Al2PAs [#31], under uniaxial strain of -1.2% in the [010] direction by PBEsol+D3(BJ) → me* 0.32 m₀
Mg4Pt2GaSn [#187] by hybrid DFT (HSE06) → calculated band gap 0.00 eV
BaFePtP2 [#22], under uniaxial strain of -4.5% in the [110] direction by HSE12 → magnetic moment per atom 0.00 μB/atom
Cu2ZnGaTe4 [#82] by SevenNet-l3i5 (machine-learned potential) → ΔEf -0.27 eV per atom
CdAl2B6 [#191] by SG4 → ΔEf 0.17 eV per atom
Y2HfIr3 [#123] by hybrid DFT (HSE06) (remark: doubtful: it includes the strain energy of another functional's geometry) → ΔEf -1.04 eV per atom
ZrTi2V6 [#12], at 15 GPa by DFT (PBEsol) → a-axis length 9.072 Å, cell length b 4.234 Å, cell parameter along the c axis 6.504 Å, theoretical density 6.770 g cm⁻³, mean nearest-neighbour distance 2.480 Å, shortest bond length from Ti to its first coordination sphere 2.484 Å
Si7Ge2Sn5 [R3m] by MACE-MPA-0 (machine-learned potential) → atomic volume 25.8 Å^3/atom
BaPb2Te2Se [Immm] by RS-DDH → calculated band gap 1.61 eV
PtCd7 [#225] by DFT (LDA) → electronic DOS in a window of about ±0.2 eV centered on the Fermi energy 0.311 states/eV per atom
MoReTe4 [#187] by DFT (LDA) → magnetic moment per atom 0.00 μB/atom
PbCoF4 [C2/m] by DFT (r2SCAN) → ΔEf -2.33 eV per atom
CoPtRh3Al3 [#99] by DFT (r2SCAN) → ΔEf -0.69 eV per atom
La3Au2 [#139] by hybrid DFT (HSE06) (remark: doubtful: it relaxed to a cell whose proportions differ from the given one's by over 8%) → calculated band gap 0.00 eV
Bi2WO6 [#41], +1% equibiaxial strain in (100) by DFT (r2SCAN) (remark: doubtful) → me* 1.43 m₀
Ba2Sc3GaO8 [#143] by DFT (r2SCAN) (remark: doubtful) → hole eff. mass (directional harmonic avg.) 2.846 m₀
Co3Pt2PdNi6 [Pmm2] by EAM (force field) → frequency of the lowest Γ-point optical mode (negative values denote imaginary frequencies) 72.46 cm^-1
Mg6RhPt5 [#65], under uniaxial strain of -4.5% in the [010] direction by r²SCAN+rVV10 → electronic DOS in a window of about ±0.4 eV centered on the Fermi energy 0.257 states/eV per atom
K2H4CoS2O10 [#2] by DFT (PBEsol) → highest spin moment of any atom 2.608 μB, median optical transition energy E_med 10.74 eV
MoCo2Ni [#123] by DFT (PBEsol) → frequency of the lowest Γ-point optical mode (negative values denote imaginary frequencies) 150.8 cm^-1
BAl2P2As [#156] by TPSS → calculated minimum vertical band gap 1.058 eV
Mg2ZnHgSe4 [#8], under uniaxial strain of +1% in the [100] direction by BEEF-vdW → total energy per atom referenced to zero strain 0.487 meV atom⁻¹, uniaxial stress σ (positive in tension) 0.580 GPa
Zr3TiSe8 [Cmmm], +3% uniaxial strain along [010], other dimensions held by sX-LDA → calculated band gap 0.30 eV
MgSn2Sb2 [#166], keeping the MgSn2As2 lattice by DFT (PBEsol) → electronic DOS in a window of about ±0.2 eV centered on the Fermi energy 0.289 states/eV per atom, G_Hill 34.42 GPa, E_Hill 92.09 GPa, c11 145.4 GPa, c12 60.58 GPa, c13 82.50 GPa